Computed values

LAK on r2SCAN geometries run on non-crystalline InGaZnO4, In atom (bonded to 5 O; 3.99 Å from the defect) at an O vacancy (charge 0; the missing O was bonded to 2 In and 2 Zn; nearest metals In at 1.7 Å, Zn at 1.8 Å, In at 2.4 Å, Ga at 3.0 Å and Zn at 3.5 Å) (remark: such values missed their lab check, which had only other elements; a learned potential made the glass; includes a lasting rearrangement of the glass) finished: C_Q(¹¹⁵In) = -281 MHz